{"compound": "Ag2O6TeZn2", "space_group": "C2/m, monoclinic", "system": "(010) slab, film thickness 13.8 Å", "method": "r²SCAN", "ionization energy [eV]": 5.25}
{"compound": "Mg3Y2Cu2", "space_group": "Cmmm", "method": "r2SCAN+rVV10", "volume [Å³ per atom]": 22.1}
{"compound": "Cd4S5TeZn2", "space_group": "Cm, monoclinic", "system": "neutral vacant Cd site (site 2 of 4), 24 atoms/cell", "method": "HSE", "remark": "doubtful: the moment doesn't fit the electron count, so bands are partly filled on this k-mesh", "computed widest gap near the Fermi level [eV]": 1.917, "computed gap between filled and empty levels [eV]": 0.000, "net spin moment of the cell [μB]": 0.998, "largest spin moment on one atom [μB]": 0.187}
{"compound": "HfTi4C2N3", "space_group": "R3m", "method": "r²SCAN", "density of states within about 0.4 eV of the Fermi level [states/eV per atom]": 0.327}
{"compound": "OSY", "space_group": "Cmce, orthorhombic", "system": "(110) slab, film thickness 7.7 Å", "method": "SCAN+rVV10", "electron affinity [eV]": 2.34}
{"compound": "TiNb2Si6", "space_group": "C222", "system": "(001) surface, 19.7 Å film", "method": "GGA-PBEsol", "density of states within about 0.2 eV of the Fermi level [states/eV per atom]": 0.502}
{"compound": "Mo3Te8Ti", "space_group": "Pmm2, orthorhombic", "system": "neutral Mo-on-Te antisite (site 4 of 4), 24-atom cell, μi = μi(pure element)", "method": "r2SCAN+rVV10+SOC", "remark": "doubtful: it includes the strain energy of another functional's geometry", "formation energy [eV]": 4.20}
{"compound": "AuCoS2", "space_group": "P6_3/mmc, hexagonal", "system": "(11-20) slab, film thickness 5.0 Å", "method": "DFT-LDA", "remark": "doubtful: it includes the strain energy of another functional's geometry", "surface energy [J/m²]": 1.27}